{"compound": "monoclinic HfO2", "space_group": "P21/c", "system": "Si on Hf's site next to Ta on Hf's site, charge 0, spin 1/2, about C1 symmetry, nucleus: Si with 3 O at 1.67 to 1.70 Å, part of the defect and with the most spin", "method": "PBEsol on HSE06 geometries", "remark": "the isotropic part lacks core polarization", "isotropic part of the ²⁹Si hyperfine tensor [MHz]": -1571, "A_dip(²⁹Si) (A∥ = A_iso + 2A_dip) [MHz]": -52.8}